Task: estimate the rVV10 result for Mg2AsP3 (C2).
Answer: electron effective mass 0.17 m0

Q: What does MACE-MPA-0 (machine-learned potential) give for CaScNi2Al4 (Amm2)?
A: The incompressibility is 78 GPa.

Q: What does GGA-PBEsol give for Cs4TlI4Cl (I4) (+0.8% uniaxial strain along [100])?
A: The volume is 50.8 Å³ per atom.

Q: What does PET-OMat-S (machine-learned potential) give for Mg3HgSe2Te2 (P3m1) (on the lattice of Cd3HgSe2Te2) (remark: without LO-TO splitting)?
A: The top zone-centre optical mode is 264 cm^-1.